- self-supporting (101)-cut sheet of orthorhombic HfO₂ (polar space group Pmn2_1, No. 31) made up of 6 layers of cations, orientation given for a 3.4 × 5.1 × 3.8 Å bulk cell, uncapped, face labels follow the film's initial, as-cut polarization: LDA on r2SCAN+rVV10 geometries (remark: not checked against measurements) total energy of the corresponding bulk phase relative to the bulk m-phase (P21/c) 101.0 meV per cation